We ran DFT (PBEsol) on In3Ga2Sb5 [I-4m2] and found that its volume is 32 Å³/atom.

We ran r2SCAN meta-GGA on NbWCo3Ni3 [Amm2, no. 38] and found that its volume is 12 Å³/atom.

When Y3ScC2Se2 [P3m1, no. 156] is calculated with DFT (PBEsol), the volume is 19 Å³/atom.

We ran DFT (PBEsol) on Ag5Te2S [C2/c] and found that its volume is 24 Å³/atom.